Formula & Symmetry & Case & Functional & Remark & ΔE$_b$ for hole capture, q = -1 (classical, from potential energy curves along the configuration coordinate) [eV] & ΔE$_b$ for h⁺ capture (Marcus), initial charge state -1 [eV] \\
\hline
o-hafnium oxide & Pca2$_1$ & substitutional Lu impurity at the Hf site (LuHf), total magnetization (μB): 1 for q = 0, 0 for q = -1 & DD-r²SCAN & the same atoms are lower as another defect; from an extrapolated curve; such barriers missed their lab check, and real ones can be far lower & 0.00 & 0.01 \\